DFT results

rev-vdW-DF2 predicts that a bilayer of PtSSe (Se-Pt-S from the bottom) on H-MoTe2 midway between AbA BcA and AbA CaB stacking (anion positions in capital letters, lowest plane first, strained to remove the lattice mismatch) (remark: not checked against measurements; sensitive to the choice of valence shells) has a total energy relative to the AbA BcA stacking configuration of 23.68 meV per unit cell and a van der Waals gap (distance between facing atomic planes) of 3.352 angstrom.